Calculated properties

[DFT-PBEsol] OsB2 in P63/mmc: coherence length without defects = 71 nm, product of λ and the phonons' mean square energy = 927 meV², spread of the superconducting gap over the Fermi surface = 88 %, London penetration depth without defects = 64 nm, logarithmic mean energy of the phonons that couple = 22.4 meV
[DFT-r2SCAN] LuBi₂O₄I in P4/mmm: density = 8.91 g/cm³, energy above competing phases = -34 meV/atom
[DFT-r2SCAN] RbCuPdTe₅ in P2₁/m: magnetic moment = 0.00 μB/atom
[DFT-r2SCAN] Nb₂Sb₂S₄F in R3̄m: share of sunlight that a flat surface absorbs = 48 %, plasmonic quality −ε1/ε2 at 633 nm = 0.00, reflectance at 633 nm = 42 %, transmittance of daylight through a film 10 nm thick = 46 %
[DFT-r2SCAN] Ga2SiO5 in Pnma: volume = 11.2 Å³/atom
[DFT-r2SCAN] LiTlSe in P4/nmm: electronic permittivity by r2SCAN = 7.93
[r2SCAN+D4, at 0 K, by one route] AlO(OH) in Pmn2₁: spontaneous polarisation = 22.1 μC/cm²
[DFT-r2SCAN] Li₂SrGeO₄ in I4̄2m: largest coupling of a longitudinal thickness vibration = 4.2 %, largest longitudinal piezoelectric strain coefficient = 6.9 pC/N, largest longitudinal piezoelectric stress coefficient = 0.72 C/m², largest transverse coefficient e31,f of a clamped film = 0.97 C/m², largest longitudinal piezoelectric voltage coefficient = 83.3 mV m/N, largest harvesting figure e31,f²/ε = 11.0 GPa
[DFT (LDA)] AgIBr in Cm: volume = 28.2 Å³/atom
[DFT-r2SCAN] LiMg₂In₂ in Cmmm: volume = 21.5 Å³/atom
[DFT-HSE06] SrLaCuS3 in Pnma: volume = 22.4 Å³/atom
[DFT-r2SCAN] ordered MnGa₀.₅Al₀.₅ in I4/mmm: largest atomic moment = 3.31 μB, magnetisation = 0.00 T, size of the spin polarisation at Fermi level = 0.0 %, lead of parallel spins over the best other order = -47 meV per magnetic atom
[DFT-r2SCAN] TlNi₂Se₂ in I4/mmm: magnetic moment = 0.00 μB/atom
[r2SCAN+rVV10] strontium chlorapatite (Sr₅(PO₄)₃Cl): lowest optical vibration at Γ = 73 cm⁻¹, highest vibration at Γ, with the longitudinal shift = 1106 cm⁻¹
[r2SCAN+rVV10] Sr5Sn3 in I4/mcm: spin polarisation of the current, negative for the minority spin = 0.0 %, root-mean-square Fermi velocity = 1.85 10⁵ m/s, lowest plasma frequency of any direction = 0.54 eV, resistivity times mean free path = 245.3 10⁻¹⁶ Ω m², resistivity times mean free path, along the best axis = 202.0 10⁻¹⁶ Ω m², resistivity times mean free path, along the worst axis = 430.1 10⁻¹⁶ Ω m²
[DFT-r2SCAN] LuY(BO₃)₂ in P2/c: density = 5.48 g/cm³, cohesive energy = 7.12 eV/atom